{"compound": "Rb2Ag2PaTe4", "space_group": "C2/m, no. 12", "method": "r²SCAN+rVV10 shifted to the HSE06 gap", "refractive index at 589 nm (nearly perpendicular to the ab plane)": 2.77, "refractive index at 589 nm (along b)": 3.01, "refractive index at 589 nm (at 3° from a)": 3.15}
{"compound": "Rb2Ag2HfTe4", "space_group": "C222, no. 21", "method": "r²SCAN+rVV10 shifted to the HSE06 gap", "refractive index at 589 nm (along a)": 2.76, "refractive index at 589 nm (along b)": 2.78, "refractive index at 589 nm (along c)": 2.72}